formula	space group	method	elastic Debye temperature [K]
InGa3Al2N6	P-4m2	PBEsol	611.5